Simulation summary

## TiNF (space group F-43m)
PBE+U results
remark: without LO-TO splitting
ω_max(Γ): 509 cm^-1

## KAgTe (space group P4/nmm), +0.5% uniaxial strain along [100]
PBEsol results
remark: without LO-TO splitting
ω_max(Γ): 133 cm^-1

## Zr2NbGeO8 (space group P-4m2)
MACE-MPA-0 (machine-learned potential) results
remark: without LO-TO splitting
ω_max(Γ): 658 cm^-1

## AlAuF4 (space group Cmmm)
PET-MAD-S 1.6+D3(BJ) (machine-learned potential) results
remark: without LO-TO splitting
ω_max(Γ): 671 cm^-1

## CuPt-ordered GaInSb2
PBEsol results
remark: without LO-TO splitting
ω_max(Γ): 207 cm^-1

## Zn3Nb (space group Pm-3m), cell parameters taken from MnZn3
MACE-MPA-0 (machine-learned potential) results
remark: without LO-TO splitting
ω_max(Γ): 282 cm^-1

## Ge2SSe (space group Pmn21)
rVV10 results
remark: without LO-TO splitting
ω_max(Γ): 285 cm^-1

## Sb2RuFeO6 (space group Pmm2)
PET-OMat-S (machine-learned potential) results
remark: doubtful: it relaxed to a cell whose proportions differ from the given one's by over 8%; without LO-TO splitting
ω_max(Γ): 723 cm^-1